First-principles data

CoSi₂(111) (bare, Si-Co-Si termination), surface Co atom (bonded to H and 7 Si; 0.6 Å below the adsorbate-free surface's top heavy atom) beside reacted H2Se (split into HSe (on Co and Si) and H (on Co)), θ = 0.91 nm⁻²; r2SCAN ΔSCF on r2SCAN+rVV10 geometries (remark: its lab check passed, but had no case like this; its calibration, in a metal, may not carry over; other products may be lower); core-level Co 2p3/2 binding energy (from the Fermi level, calibrated to one measured line): 778.56 eV